Simulation summary

Q: What does HSE06 give for FePd2SeS (Ima2) (remark: doubtful: it includes the strain energy of another functional's geometry)?
A: The formation energy referenced to the Ibam phases of FePd₂Se₂ and FePd₂S₂ is 88.87 meV/atom.